DFT results

Ag3BO3 (space group R32), +2.4% uniaxial strain along [0001]
functional: LDA
remark: doubtful: the average over energy may be far from the value at the Fermi level itself, and can even change the other way
density of states N(E) averaged over approximately E_F ± 0.2 eV: 0.242 states/eV per atom

rutile VO2
functional: PBE
density of states N(E) averaged over approximately E_F ± 0.2 eV: 0.509 states/eV per atom
DOS spin polarization near E_F: 96.29 %
largest local spin magnetic moment μ_spin: 0.833 μ_B

cubic Pt3ScB (space group No. 221)
functional: SCAN
remark: doubtful: the average over energy may be far from the value at the Fermi level itself, and can even change the other way
density of states N(E) averaged over approximately E_F ± 0.2 eV: 0.561 states/eV per atom

orthorhombic MoW2 (space group No. 69), +1.5% strain applied along the [010] axis
functional: PBEsol
density of states N(E) averaged over approximately E_F ± 0.2 eV: 0.504 states/eV per atom
average Fermi velocity: 7.592 10⁵ m/s
uniaxial stress (tension positive): 5.818 GPa

tetragonal ZnCoFe2 (space group No. 123)
functional: revTPSS
density of states N(E) averaged over approximately E_F ± 0.2 eV: 0.513 states/eV per atom
average Fermi velocity: 3.706 10⁵ m/s
DOS spin polarization near E_F: -62.32 %
largest local spin magnetic moment μ_spin: 2.594 μ_B

orthorhombic CuNaHBr2 (space group No. 47), P = 5 GPa
functional: RPBE
density of states N(E) averaged over approximately E_F ± 0.2 eV: 0.265 states/eV per atom

orthorhombic NiIrSi2 (space group No. 25), (001) plane strained biaxially by +2%
functional: PBE
density of states N(E) averaged over approximately E_F ± 0.2 eV: 0.300 states/eV per atom
average Fermi velocity: 5.263 10⁵ m/s

CrTe2, 2D sheet
functional: PBE
density of states N(E) averaged over approximately E_F ± 0.2 eV: 0.603 states/eV per atom
DOS spin polarization near E_F: 66.66 %
largest local spin magnetic moment μ_spin: 2.679 μ_B

cubic Au (space group No. 229)
functional: SCAN
remark: doubtful
density of states N(E) averaged over approximately E_F ± 0.2 eV: 0.275 states/eV per atom

ilmenite-type MnSnO3 (space group No. 148)
functional: LDA
remark: not the ground state; doubtful
density of states N(E) averaged over approximately E_F ± 0.2 eV: 0.056 states/eV per atom
DOS spin polarization near E_F: 82.15 %

orthorhombic NiPdFeMn (space group No. 65), P = 1.5 GPa
functional: LDA
remark: doubtful
density of states N(E) averaged over approximately E_F ± 0.2 eV: 1.169 states/eV per atom

hexagonal Ru3LaSi2 (space group No. 191), +3% strain applied along the [0001] axis
functional: r2SCAN+SOC
remark: doubtful: it relaxed to a cell whose proportions differ from the given one's by over 8%
density of states N(E) averaged over approximately E_F ± 0.2 eV: 0.530 states/eV per atom
strain energy E_s: 8.378 meV/atom
uniaxial stress (tension positive): 3.307 GPa

monoclinic TiNbGeSi3 (space group No. 5)
functional: revPBE
density of states N(E) averaged over approximately E_F ± 0.2 eV: 0.273 states/eV per atom

trigonal WTaSSe3 (space group No. 156)
functional: PBEsol
density of states N(E) averaged over approximately E_F ± 0.2 eV: 0.440 states/eV per atom

rhombohedral BiTe (space group No. 166), (0001) plane strained biaxially by +1%
functional: vdW-DF-cx
density of states N(E) averaged over approximately E_F ± 0.2 eV: 0.613 states/eV per atom
strain energy E_s: 1.333 meV/atom
average in-plane stress (tensile positive): 0.601 GPa

hexagonal NbPBr (space group No. 187), (0001) plane strained biaxially by +0.75%
functional: rev-vdW-DF2
remark: doubtful
density of states N(E) averaged over approximately E_F ± 0.2 eV: 0.423 states/eV per atom

orthorhombic Cu5AgNiPt (space group No. 25), +0.75% strain applied along the [001] axis
functional: PBEsol
density of states N(E) averaged over approximately E_F ± 0.2 eV: 0.474 states/eV per atom
strain energy E_s: 0.186 meV/atom
uniaxial stress (tension positive): 0.610 GPa

rutile WO2 (space group P42/mnm), +1.6% biaxial strain in the (001) plane
functional: PBEsol
density of states N(E) averaged over approximately E_F ± 0.2 eV: 0.277 states/eV per atom
strain energy E_s: 11.55 meV/atom
average in-plane stress (tensile positive): 10.69 GPa

InTe (space group Fm-3m), +0.5% biaxial strain in the (001) plane
functional: revPBE
density of states N(E) averaged over approximately E_F ± 0.2 eV: 0.436 states/eV per atom

AuZn2Ga2 (space group Ccc2), -1.5% biaxial strain in the (010) plane
functional: PBE
remark: doubtful: the k-mesh, or the interpolation on it, may be too coarse
density of states N(E) averaged over approximately E_F ± 0.2 eV: 0.294 states/eV per atom

tetragonal Zn3CuNi2 (space group No. 123), (110) plane strained biaxially by +1%
functional: AM05
density of states N(E) averaged over approximately E_F ± 0.2 eV: 0.354 states/eV per atom

rhombohedral Nb5CN4 (space group No. 166), P = 20 GPa
functional: r2SCAN
density of states N(E) averaged over approximately E_F ± 0.2 eV: 0.386 states/eV per atom

orthorhombic VSi (space group No. 65), with the lattice vectors of TiSi
functional: PBEsol+SOC
density of states N(E) averaged over approximately E_F ± 0.2 eV: 0.986 states/eV per atom

tetragonal HfCuSrO4 (space group No. 107)
functional: AM05
density of states N(E) averaged over approximately E_F ± 0.2 eV: 0.102 states/eV per atom

AlB2-type NbB2
functional: PBE
density of states N(E) averaged over approximately E_F ± 0.2 eV: 0.334 states/eV per atom
average Fermi velocity: 8.277 10⁵ m/s

Ti2ZrTaSi4 (space group Pm)
functional: r2SCAN+rVV10
density of states N(E) averaged over approximately E_F ± 0.2 eV: 0.432 states/eV per atom

monoclinic TaSi3C2Ge2 (space group No. 6), +0.8% strain applied along the [100] axis
functional: PW91
density of states N(E) averaged over approximately E_F ± 0.2 eV: 0.175 states/eV per atom

hexagonal Sn2Zn3Pt3 (space group No. 187)
functional: PBEsol
density of states N(E) averaged over approximately E_F ± 0.2 eV: 0.346 states/eV per atom

monoclinic MoW2Nb2 (space group No. 12)
functional: LDA
density of states N(E) averaged over approximately E_F ± 0.2 eV: 0.509 states/eV per atom

rhombohedral Zr2Si3C3Sn2 (space group No. 160)
functional: LDA
density of states N(E) averaged over approximately E_F ± 0.2 eV: 0.286 states/eV per atom

CsCl-type AuLi
functional: PBE+D3(BJ)
density of states N(E) averaged over approximately E_F ± 0.2 eV: 0.255 states/eV per atom
average Fermi velocity: 10.85 10⁵ m/s
shear modulus (VRH average): 15.53 GPa
E_VRH: 43.50 GPa
C11: 74.11 GPa
C12: 72.45 GPa

CuCrAsI (space group R3m), +1% biaxial strain in the (0001) plane
functional: PBE
density of states N(E) averaged over approximately E_F ± 0.2 eV: 0.230 states/eV per atom
average Fermi velocity: 2.128 10⁵ m/s
DOS spin polarization near E_F: 99.82 %
largest local spin magnetic moment μ_spin: 3.145 μ_B
strain energy E_s: 0.831 meV/atom
average in-plane stress (tensile positive): 0.553 GPa